* Rh3 W1 (space group P63/mmc): WC mean density of states in a window of roughly ±0.2 eV centred on EF 0.769 states/eV per atom
* As2 C2 Te1, nanosheet: GGA-PBEsol mean density of states in a window of roughly ±0.4 eV centred on EF 0.234 states/eV per atom
* dhcp palladium, neutral interstitial H atom, cell size N_atoms = 36: r²SCAN largest host-atom relaxation distance 0.027 Å
* Ir1 O4 Ti1 (space group Cmmm), (100) slab, 9.6 Å thick layer: GGA-PBEsol average distance from each atom to its closest neighbor 1.922 Å, slab thickness d between the centres of the outermost atoms 8.791 Å, min. internuclear distance 1.845 Å
* GaAl3SbAs3 (space group Pm): GGA-PBEsol (remark: doubtful: the gap is so narrow that the bands may be inverted) electron effective mass m* 0.08 m_e
* Cd4 S3 Se2 Zn1 (space group Imm2), (100) slab, 6.2 Å thick layer: r²SCAN E_vac − E_VBM 6.1 eV
* Ir1 Ni1 Si2 (space group Pmm2), (110) slab, 6.7 Å thick layer: GGA-PBEsol surface energy per unit area 1.4 J m⁻²
* Al3 As2 Sb1 (space group I-4m2), neutral missing As atom, relative to the pure elements, supercell of 54 atoms: GGA-PBE (remark: doubtful) E_f 3.8 eV